Computed values

Calculations on La2Rh6SnB (space group R-3m) with r2SCAN yield an imaginary part of the interband dielectric function at 3 eV of 11 and an imaginary part of the interband dielectric function at 5 eV of 7.6.